A neutral Au vacancy in HfAuAl (space group P-6m2) (36-atom cell) was studied in DFT (r2SCAN) (remark: doubtful), where its density of states within about 0.4 eV of the Fermi energy equals 0.499 states/eV per atom.